alpha-Al2O3 in R-3c, Hf_Al-Ca_Al complex, charge +1, spin 1/2, about C1 symmetry, nucleus: Al with 6 O at 1.84 to 1.97 Å, 1.87 Å from the atom with the most spin by r²SCAN on HSE06 geometries → e²qQ/h of ²⁷Al 1.29 MHz, spin-up minus spin-down electron count in the atom's Voronoi cell -0.004 electrons
wurtzite AlN in P63mc, B on Al's site next to a vacancy of N, charge +2, spin 1/2, about Cs symmetry, nucleus: Al with 3 N at 1.84 to 1.85 Å, with the most spin, mean of 2 alike by r²SCAN on HSE06 geometries → e²qQ/h of ²⁷Al 20.0 MHz, spin-up minus spin-down electron count in the atom's Voronoi cell 0.250 electrons